First-principles data

| Compound | Functional | Remark | Result |
|---|---|---|---|
| TiO2(110) (P42/mnm) grown on tetragonal Pr2O2Te(101) | r2SCAN+rVV10 with HSE06 band edges | 4f levels left out | valence band discontinuity ΔEv (positive if higher in TiO2) -3.00 eV; conduction band discontinuity ΔEc (positive if higher in TiO2) -1.88 eV |
| MoSTe on PtSe2 | HSE06 with r2SCAN's spin-orbit shift | - | computed Eg(PtSe2) 1.74 eV; computed Eg(MoSTe) 1.49 eV |
| K0.5Ag0.5NbO3/LaScO3 on PbTiO3(001) | a dielectric-dependent hybrid + SOC | this method failed a lab check: barrier for electrons | conduction band discontinuity ΔEc (positive if higher in LaScO3) 3.13 eV |
| Pm-3m ZrRu(110) on F-43m CdTe(110) | r2SCAN+rVV10 | this method failed a lab check: work of separation | interface separation energy 1.86 J m⁻² |
| P-6m2 LiPd(10-10) on P6/mmm BaAg5(10-10), fit 3 | r2SCAN+rVV10 | - | interface separation energy 2.14 J m⁻²; d_min (film–substrate) 2.52 Å; work function of LiPd minus that of BaAg5 0.352 eV |
| SnO/SnSe2 heterobilayer | HSE06 with r2SCAN's spin-orbit shift | - | computed Eg(SnSe2) 1.45 eV; computed Eg(SnO) 3.96 eV |
| CdBr2/BiOBr heterobilayer | r2SCAN+rVV10 with HSE06 band edges | - | conduction band discontinuity ΔEc (positive if higher in CdBr2) 1.30 eV |
| Sr on CdSe(10-10) | DFT (r2SCAN) | - | interfacial energy per unit area (γ_int) -4.33 J m⁻² |